{"formula": "Heusler MnCo2Ge", "case": "substitutional chromium on the germanium site (CrGe), 1 of 8 replaced", "xc": "GGA-PBEsol", "lattice constant a [Å]": 5.651, "average bond length at the dopant site (8 nearest neighbors) [Å]": 2.424, "ΔV_atom/V_atom [%]": -0.089}
{"formula": "ScMnFeCoC", "sg": "Pmmm", "xc": "HSE", "remark": "doubtful: it includes the strain energy of another functional's geometry", "enthalpy of mixing ΔH_mix from the P4/mmm end members ScMnCo2C and ScMnFe2C [meV per atom]": 50.68}